When a (101) slab of Ir₂PtTi₃ (about 11 Å thick ({301} on the underlying tetragonal axes), with Co for the outermost Ir) is calculated with GGA-PBEsol, the work function Φ is 4.29 eV. When Ga at the Co position (site 5 of 5) in Co₅Rh₂Ru₃ (P3m1) (6.67% Ga) is calculated with GGA-PBEsol (remark: doubtful), the lattice parameter a is 2.617 Å, the cell length c is 20.45 Å, the average distance from the dopant site to its 12 nearest neighbors is 2.582 Å and the ΔV/V (per-atom volumes) is 0.819 %. We ran r²SCAN on Hg at the Zn position in BF₅Zn (C2/c) (1 in 4) and found that its calculated largest gap near EF is 4.511 eV and its calculated E_gap (HOMO-LUMO) is 4.511 eV. When AlCN₂Ti₄ (P6₃/mmc) is calculated with PET-MAD-S 1.6 (machine-learned potential), the arithmetic mean of the Voigt and Reuss shear moduli is 145.6 GPa, the Young's modulus E in the Hill approximation is 344.8 GPa, the elastic modulus C11 is 361.4 GPa, the elastic modulus C12 is 78.08 GPa, the elastic modulus C13 is 100.6 GPa and the elastic modulus C33 is 357.9 GPa.